DFT results

compound	symmetry	theory	bulk modulus [GPa]
WRuO4	P21212	r2SCAN+U	247